Relaxed structures from a DFT study of As on Se's site at the Se core of the 30° Shockley partial in ZnSe (F-43m)

They can include metastable forms and reference structures, such as a clean host or a free molecule. Learned potentials proposed many of the starting structures, and made any amorphous part.

Carriers that the clean core traps (288 Se and 288 Zn atoms, charge -1), relaxed in r2SCAN:
576
Lattice="21.4935 -19.6491 0.9503 20.2659 19.6491 -1.1305 0 0 16.0278" pbc="T T T"
Se 11.007 9.363 -0.542
Zn 27.237 10.262 -0.517
Se 27.236 12.688 -0.477
Se 15.682 6.097 -0.383
Zn 24.954 6.976 -0.409
Se 17.986 9.377 -0.378
Se 24.936 9.415 -0.426
Zn 13.33 10.17 -0.441
Zn 20.299 10.205 -0.374
Se 13.359 12.646 -0.435
Se 20.315 12.659 -0.352
Zn 15.687 13.454 -0.362
Zn 22.63 13.497 -0.382
Zn 22.72 3.685 -0.267
Se 22.662 6.132 -0.348
Zn 17.992 6.917 -0.347
Se 22.666 15.945 -0.313
Zn 18.076 16.754 -0.267
Se 25.247 -0.423 -0.067
Zn 20.608 0.405 -0.083
Zn 27.495 0.463 -0.089
Zn 13.641 0.341 0
Se 23.119 -3.682 0.096
Zn 18.449 -2.868 0.091
Zn 25.428 -2.881 0.123
Se 27.866 -6.949 0.248
Se 16.165 -3.695 0.158
Se 30.207 -3.633 0.235
Se 13.923 -6.979 0.342
Zn 30.19 -6.134 0.325
Zn 11.574 -2.861 0.367
Zn 9.291 -6.149 0.551
Se 9.283 -3.74 0.63
Zn 32.559 -2.92 0.575
Se 37.235 -3.728 0.662
Zn 4.724 -2.857 0.759
Se 39.692 -0.432 0.808
Se 4.795 -0.408 0.864
Se 32.771 -0.423 0.854
Zn 37.413 0.409 0.858
Zn 9.545 0.27 1.029
Zn 2.535 0.43 0.953
Se 37.581 2.859 1.06
Zn 5.117 3.676 1.187
Zn 33.081 3.794 1.205
Se 9.826 2.767 1.326
Se 33.065 6.211 1.276
Zn 30.745 0.668 1.412
Zn 7.52 6.89 1.381
Se 30.753 3.036 1.455
Se 12.167 6.044 1.526
Zn 28.41 7.034 1.463
Se 28.406 9.457 1.475
Zn 26.088 13.516 1.54
Zn 12.177 3.538 1.57
Se 26.129 6.162 1.591
Zn 14.481 6.878 1.608
Se 14.495 9.355 1.571
Se 21.466 9.394 1.627
Zn 16.813 10.178 1.623
Zn 23.772 10.231 1.584
Se 16.842 12.643 1.641
Se 23.776 12.673 1.612
Se 16.948 2.843 1.717
Se 23.897 2.859 1.745
Zn 19.242 3.664 1.743
Zn 26.16 3.726 1.664
Se 19.183 6.119 1.663
Zn 21.485 6.945 1.653
Zn 19.163 13.472 1.657
Se 19.215 15.93 1.728
Zn 21.541 16.775 1.705
Se 21.787 -0.419 1.936
Se 28.709 -0.411 1.939
Zn 17.149 0.394 1.921
Zn 24.065 0.414 1.919
Se 14.89 -0.437 1.988
Se 24.247 -16.766 2.103
Zn 19.637 -15.947 2.134
Se 19.631 -3.684 2.103
Se 26.639 -3.676 2.147
Zn 21.929 -2.87 2.087
Se 19.701 -13.496 2.209
Se 26.658 -13.505 2.215
Zn 22.024 -12.672 2.187
Se 22.041 -10.215 2.21
Zn 24.363 -9.407 2.223
Se 17.385 -6.95 2.236
Se 24.354 -6.944 2.191
Zn 19.689 -6.132 2.183
Zn 26.675 -6.149 2.235
Zn 14.981 -2.875 2.156
Zn 28.964 -2.897 2.196
Zn 15.122 -12.646 2.296
Se 29.019 -10.269 2.308
Se 15.105 -10.216 2.336
Zn 17.414 -9.391 2.253
Se 31.356 -6.963 2.348
Se 12.724 -3.749 2.335
Zn 31.34 -9.453 2.397
Zn 12.758 -6.159 2.354
Zn 10.458 -9.386 2.489
Se 10.445 -6.966 2.541
Zn 33.692 -6.19 2.513
Se 33.739 -3.709 2.581
Zn 8.145 -2.819 2.628
Se 5.836 -3.705 2.744
Zn 36.09 -2.91 2.669
Se 36.237 -0.441 2.847
Zn 40.86 0.416 2.821
Se 8.25 -0.453 2.907
Zn 6.039 0.372 2.851
Zn 33.99 0.457 2.879
Se 1.381 -0.415 2.951
Zn 36.475 3.712 3.076
Se 6.268 2.843 3.183
Se 34.151 2.886 3.186
Zn 8.672 3.499 3.347
Zn 31.908 7.027 3.297
Se 8.674 6.029 3.388
Zn 29.555 3.828 3.474
Se 29.588 6.238 3.453
Zn 10.989 6.87 3.508
Se 11.006 9.361 3.463
Zn 27.239 10.267 3.491
Se 27.239 12.694 3.53
Se 13.431 2.794 3.621
Se 15.688 6.099 3.622
Zn 24.955 6.979 3.598
Se 17.989 9.379 3.629
Se 24.938 9.418 3.581
Zn 13.329 10.17 3.565
Zn 20.302 10.208 3.633
Se 13.359 12.646 3.571
Zn 15.687 13.455 3.644
Zn 22.635 13.501 3.624
Se 27.334 2.891 3.673
Zn 15.724 3.632 3.696
Zn 22.722 3.687 3.74
Se 22.663 6.134 3.659
Zn 17.997 6.919 3.659
Se 20.319 12.662 3.656
Se 22.674 15.95 3.696
Zn 18.078 16.755 3.739
Se 20.436 2.854 3.76
Se 11.447 -0.52 3.86
Se 18.332 -0.419 3.943
Se 25.248 -0.422 3.94
Zn 20.61 0.407 3.926
Zn 27.496 0.463 3.918
Zn 13.655 0.319 3.982
Se 20.768 -16.779 4.128
Zn 23.103 -15.948 4.109
Se 23.12 -3.682 4.103
Zn 18.45 -2.866 4.099
Zn 25.429 -2.881 4.129
Se 23.171 -13.489 4.185
Zn 18.564 -12.666 4.22
Zn 25.504 -12.682 4.211
Se 18.568 -10.219 4.25
Se 25.528 -10.215 4.23
Zn 20.882 -9.4 4.214
Se 20.862 -6.948 4.189
Zn 16.215 -6.129 4.243
Zn 23.174 -6.139 4.186
Se 16.164 -3.692 4.168
Se 30.207 -3.632 4.242
Se 16.247 -13.496 4.287
Zn 27.86 -9.424 4.292
Se 27.865 -6.945 4.251
Zn 30.19 -6.134 4.331
Zn 13.945 -9.399 4.351
Se 13.921 -6.973 4.353
Zn 11.571 -2.849 4.352
Se 11.625 -10.198 4.476
Zn 9.289 -6.122 4.561
Se 9.271 -3.712 4.627
Zn 32.559 -2.92 4.582
Se 37.236 -3.727 4.669
Zn 4.732 -2.847 4.763
Se 39.694 -0.431 4.814
Se 4.826 -0.398 4.873
Se 32.771 -0.422 4.861
Zn 37.415 0.409 4.864
Zn 2.557 0.427 4.96
Se 37.583 2.859 5.067
Zn 5.112 3.685 5.168
Zn 33.081 3.795 5.211
Se 33.065 6.211 5.282
Zn 30.745 0.669 5.42
Se 9.896 2.765 5.412
Zn 7.513 6.912 5.353
Se 30.753 3.037 5.462
Se 12.185 6.083 5.534
Zn 28.411 7.037 5.47
Se 28.407 9.461 5.482
Zn 26.096 13.525 5.545
Zn 12.207 3.601 5.574
Se 26.13 6.164 5.598
Zn 14.501 6.897 5.613
Se 14.503 9.369 5.578
Se 21.47 9.399 5.635
Zn 16.821 10.186 5.629
Zn 23.776 10.238 5.591
Se 16.846 12.649 5.648
Se 23.783 12.682 5.619
Se 16.95 2.848 5.724
Zn 19.246 3.667 5.75
Zn 26.161 3.728 5.671
Se 19.185 6.122 5.671
Zn 21.488 6.949 5.661
Zn 19.167 13.476 5.664
Se 19.218 15.934 5.734
Zn 21.544 16.779 5.711
Zn 10.264 0.277 5.752
Se 23.898 2.86 5.752
Se 21.788 -0.418 5.944
Se 28.709 -0.41 5.946
Zn 17.151 0.399 5.931
Zn 24.067 0.415 5.926
Se 14.886 -0.431 5.999
Se 24.248 -16.766 6.107
Zn 19.639 -15.948 6.139
Se 19.633 -3.684 6.109
Zn 21.931 -2.87 6.094
Se 19.702 -13.496 6.215
Se 26.656 -13.497 6.214
Zn 22.025 -12.672 6.192
Se 22.042 -10.215 6.217
Zn 24.363 -9.406 6.228
Se 17.388 -6.951 6.242
Se 24.355 -6.943 6.197
Zn 19.691 -6.132 6.19
Zn 26.676 -6.148 6.241
Se 26.64 -3.675 6.154
Zn 14.987 -2.87 6.169
Zn 28.965 -2.897 6.202
Zn 15.123 -12.647 6.303
Se 29.018 -10.253 6.304
Se 15.107 -10.216 6.342
Zn 17.416 -9.391 6.259
Se 12.719 -3.73 6.333
Zn 31.343 -9.45 6.401
Se 31.358 -6.961 6.354
Zn 12.757 -6.148 6.363
Zn 10.459 -9.382 6.495
Se 10.446 -6.959 6.545
Zn 33.693 -6.188 6.52
Se 33.74 -3.707 6.587
Zn 36.091 -2.909 6.676
Zn 8.17 -2.845 6.662
Se 5.85 -3.688 6.752
Zn 40.862 0.416 6.825
Se 8.222 -0.425 6.937
Se 36.238 -0.44 6.853
Zn 5.99 0.453 6.871
Zn 33.991 0.457 6.885
Se 1.385 -0.411 6.953
Zn 36.476 3.712 7.082
Se 6.271 2.894 7.181
Se 34.151 2.886 7.193
Zn 8.667 3.631 7.331
Zn 31.909 7.028 7.303
Se 8.664 6.11 7.38
Zn 29.555 3.829 7.481
Se 29.588 6.239 7.46
Zn 11.001 6.887 7.52
Se 11.01 9.374 7.472
Zn 27.241 10.271 7.498
Se 27.242 12.7 7.537
Se 13.445 2.828 7.631
Se 15.692 6.11 7.632
Zn 24.956 6.981 7.605
Se 17.992 9.384 7.637
Se 24.94 9.422 7.588
Zn 13.334 10.176 7.574
Zn 20.305 10.211 7.64
Se 13.361 12.651 7.579
Zn 22.637 13.505 7.632
Se 27.334 2.892 7.68
Zn 15.748 3.647 7.711
Zn 22.723 3.689 7.747
Se 22.665 6.136 7.666
Zn 18.002 6.925 7.668
Se 20.321 12.665 7.663
Zn 15.69 13.458 7.652
Se 22.677 15.954 7.703
Zn 18.079 16.756 7.746
Se 20.437 2.856 7.768
Se 11.467 -0.465 7.917
Se 18.332 -0.419 7.949
Se 25.248 -0.422 7.947
Zn 20.611 0.408 7.933
Zn 27.496 0.464 7.925
Zn 13.709 0.391 7.996
Se 20.769 -16.778 8.134
Zn 23.103 -15.946 8.112
Se 23.121 -3.682 8.111
Zn 18.453 -2.866 8.105
Zn 25.43 -2.88 8.137
Se 23.172 -13.488 8.191
Zn 18.565 -12.666 8.227
Zn 25.505 -12.68 8.215
Se 25.528 -10.214 8.236
Zn 20.883 -9.4 8.221
Se 20.863 -6.948 8.196
Zn 16.218 -6.131 8.248
Zn 23.175 -6.139 8.194
Se 16.167 -3.693 8.173
Se 30.207 -3.631 8.248
Se 16.248 -13.496 8.293
Se 18.569 -10.219 8.257
Zn 27.86 -9.423 8.297
Se 27.865 -6.943 8.258
Zn 30.191 -6.132 8.337
Zn 11.561 -2.86 8.341
Zn 13.945 -9.399 8.355
Se 13.924 -6.972 8.353
Se 11.626 -10.197 8.481
Zn 9.295 -6.133 8.57
Zn 32.559 -2.919 8.588
Se 9.277 -3.712 8.653
Se 37.237 -3.725 8.676
Zn 4.734 -2.842 8.771
Se 39.695 -0.43 8.818
Se 4.821 -0.389 8.88
Se 32.771 -0.422 8.867
Zn 37.415 0.41 8.869
Zn 2.547 0.431 8.967
Zn 9.461 0.325 9.062
Se 37.583 2.859 9.073
Zn 5.104 3.693 9.182
Zn 33.082 3.795 9.218
Se 33.066 6.211 9.288
Zn 30.746 0.669 9.425
Se 9.809 2.796 9.357
Zn 7.504 6.929 9.374
Se 30.754 3.037 9.468
Se 12.166 6.048 9.542
Zn 28.411 7.037 9.476
Se 28.408 9.461 9.488
Zn 12.176 3.544 9.59
Se 26.13 6.164 9.605
Zn 14.482 6.881 9.622
Se 14.496 9.357 9.585
Se 21.47 9.399 9.642
Zn 16.815 10.179 9.637
Zn 23.776 10.237 9.598
Se 23.782 12.681 9.627
Zn 26.094 13.525 9.555
Se 16.953 2.846 9.736
Zn 26.161 3.728 9.678
Se 19.186 6.122 9.679
Zn 21.488 6.948 9.668
Se 16.844 12.645 9.655
Zn 19.165 13.474 9.671
Se 19.216 15.932 9.741
Zn 21.542 16.778 9.718
Se 23.898 2.86 9.76
Zn 19.248 3.667 9.76
Zn 17.145 0.394 9.936
Zn 24.066 0.415 9.933
Se 14.878 -0.426 10.007
Se 21.787 -0.419 9.951
Se 28.71 -0.41 9.953
Se 24.244 -16.763 10.113
Zn 19.639 -15.947 10.146
Se 19.632 -3.684 10.116
Zn 21.93 -2.87 10.101
Se 19.702 -13.496 10.222
Se 26.652 -13.491 10.223
Zn 22.026 -12.672 10.199
Se 22.043 -10.215 10.224
Zn 24.364 -9.406 10.236
Se 17.388 -6.95 10.249
Se 24.356 -6.944 10.205
Zn 19.691 -6.132 10.197
Zn 26.677 -6.148 10.248
Se 26.64 -3.675 10.161
Zn 14.977 -2.87 10.166
Zn 28.965 -2.896 10.21
Zn 15.123 -12.646 10.309
Se 15.107 -10.216 10.347
Se 29.015 -10.241 10.316
Zn 17.416 -9.391 10.266
Se 12.713 -3.725 10.33
Zn 31.343 -9.444 10.411
Se 31.358 -6.957 10.362
Zn 12.76 -6.139 10.359
Zn 10.46 -9.383 10.501
Zn 33.694 -6.186 10.528
Se 10.451 -6.961 10.552
Se 33.74 -3.706 10.594
Zn 36.09 -2.908 10.682
Zn 8.168 -2.844 10.693
Se 5.846 -3.689 10.76
Zn 40.857 0.417 10.832
Se 36.238 -0.439 10.859
Zn 5.968 0.424 10.908
Zn 33.991 0.457 10.892
Se 1.38 -0.412 10.959
Se 8.204 -0.427 10.971
Zn 36.476 3.712 11.089
Se 6.245 2.878 11.192
Se 34.151 2.887 11.2
Zn 8.631 3.609 11.339
Zn 31.909 7.026 11.309
Se 8.656 6.097 11.387
Zn 29.555 3.828 11.487
Se 29.588 6.238 11.466
Zn 10.994 6.878 11.525
Se 11.007 9.367 11.478
Zn 27.239 10.266 11.505
Se 27.239 12.694 11.544
Se 13.427 2.796 11.635
Se 15.683 6.098 11.637
Zn 24.955 6.979 11.612
Se 17.987 9.378 11.643
Se 24.938 9.419 11.595
Zn 13.331 10.172 11.58
Zn 20.3 10.207 11.647
Se 13.359 12.648 11.586
Zn 22.633 13.5 11.64
Se 27.334 2.891 11.686
Zn 15.725 3.633 11.715
Se 22.663 6.134 11.674
Zn 17.994 6.918 11.674
Se 20.317 12.661 11.67
Zn 15.688 13.455 11.658
Se 22.67 15.948 11.71
Se 11.472 -0.552 11.822
Se 20.437 2.854 11.777
Zn 22.722 3.687 11.755
Zn 18.076 16.755 11.752
Zn 20.606 0.405 11.939
Zn 27.496 0.463 11.932
Se 18.327 -0.42 11.955
Se 25.248 -0.423 11.954
Zn 13.65 0.339 12.027
Se 20.767 -16.778 12.141
Zn 23.1 -15.945 12.122
Se 23.121 -3.683 12.118
Zn 18.447 -2.867 12.11
Zn 25.43 -2.882 12.144
Se 23.171 -13.488 12.199
Zn 18.565 -12.666 12.234
Zn 25.503 -12.679 12.227
Se 25.528 -10.213 12.246
Zn 20.883 -9.4 12.229
Se 20.863 -6.948 12.203
Zn 23.175 -6.141 12.201
Se 16.16 -3.69 12.175
Se 16.247 -13.495 12.3
Se 18.569 -10.219 12.264
Zn 27.858 -9.418 12.31
Se 27.865 -6.94 12.267
Zn 16.215 -6.128 12.254
Zn 30.191 -6.131 12.346
Se 30.207 -3.63 12.256
Zn 13.945 -9.398 12.359
Se 13.921 -6.972 12.354
Zn 11.583 -2.852 12.399
Se 11.627 -10.201 12.486
Zn 9.292 -6.14 12.578
Zn 32.559 -2.918 12.596
Se 9.286 -3.726 12.662
Se 37.235 -3.727 12.682
Zn 4.727 -2.852 12.784
Se 39.691 -0.431 12.824
Se 4.796 -0.401 12.901
Se 32.772 -0.422 12.874
Zn 37.413 0.41 12.877
Zn 2.529 0.431 12.98
Zn 9.636 0.314 13.073
Se 37.582 2.859 13.081
Zn 5.098 3.688 13.2
Zn 33.081 3.794 13.225
Se 33.065 6.211 13.295
Zn 30.746 0.668 13.433
Se 9.82 2.798 13.351
Zn 7.505 6.921 13.385
Se 30.753 3.036 13.475
Se 12.167 6.052 13.547
Zn 28.41 7.033 13.483
Se 28.406 9.456 13.495
Zn 12.178 3.552 13.589
Se 26.129 6.162 13.611
Zn 14.483 6.88 13.629
Se 14.495 9.356 13.592
Se 21.467 9.396 13.649
Zn 16.813 10.178 13.644
Zn 23.773 10.234 13.605
Se 23.78 12.678 13.633
Zn 26.094 13.521 13.562
Se 16.945 2.843 13.739
Zn 26.161 3.725 13.685
Se 19.181 6.119 13.685
Zn 21.484 6.946 13.675
Se 16.842 12.643 13.662
Zn 19.162 13.472 13.678
Se 19.211 15.93 13.748
Zn 21.536 16.775 13.726
Se 23.898 2.858 13.767
Zn 19.241 3.664 13.765
Zn 17.139 0.391 13.944
Zn 24.065 0.413 13.939
Se 14.878 -0.434 14.022
Se 21.787 -0.42 13.956
Se 28.709 -0.411 13.96
Se 24.237 -16.764 14.123
Se 19.63 -3.684 14.121
Zn 21.928 -2.871 14.107
Zn 19.639 -15.947 14.154
Se 19.702 -13.496 14.23
Se 26.651 -13.496 14.233
Zn 22.026 -12.672 14.209
Se 22.042 -10.216 14.232
Zn 24.364 -9.408 14.247
Se 24.355 -6.945 14.214
Zn 19.689 -6.132 14.203
Se 26.64 -3.676 14.169
Zn 14.98 -2.873 14.179
Zn 28.964 -2.897 14.217
Zn 15.122 -12.645 14.315
Se 29.015 -10.247 14.324
Zn 17.414 -9.391 14.272
Se 17.385 -6.95 14.254
Zn 26.676 -6.15 14.26
Se 15.105 -10.215 14.353
Zn 31.342 -9.449 14.418
Se 31.357 -6.961 14.369
Zn 12.763 -6.16 14.371
Se 12.727 -3.752 14.359
Zn 10.46 -9.392 14.507
Zn 33.693 -6.188 14.535
Se 10.45 -6.973 14.556
Se 33.739 -3.708 14.602
Zn 36.09 -2.909 14.69
Zn 8.173 -2.849 14.691
Se 5.848 -3.695 14.767
Zn 40.85 0.417 14.841
Se 8.225 -0.427 14.902
Se 36.238 -0.44 14.867
Zn 5.985 0.415 14.907
Zn 33.991 0.457 14.9
Se 1.368 -0.415 14.97
Zn 36.475 3.713 15.097
Se 6.254 2.87 15.199
Se 34.151 2.886 15.207
Zn 8.644 3.597 15.348
Zn 31.908 7.025 15.318
Se 8.66 6.087 15.395
Zn 29.555 3.827 15.495
Se 29.587 6.237 15.474
Zn 10.995 6.873 15.534
Se 13.425 2.796 15.637
Se 27.334 2.89 15.694
Zn 15.723 3.63 15.72
Se 20.435 2.853 15.781
Se 11.462 -0.552 15.871
Se 18.331 -0.422 15.961
Se 20.766 -16.778 16.15
Zn 23.101 -15.947 16.135
Se 23.172 -13.489 16.209
Zn 18.563 -12.666 16.241
Zn 25.507 -12.685 16.24
Zn 20.881 -9.4 16.236
Se 20.861 -6.948 16.21
Zn 23.173 -6.14 16.208
Se 16.246 -13.494 16.307
Se 18.566 -10.219 16.271
Se 25.529 -10.218 16.255
Zn 27.862 -9.431 16.324
Zn 16.215 -6.132 16.262
Zn 13.945 -9.403 16.37
Se 11.625 -10.201 16.497
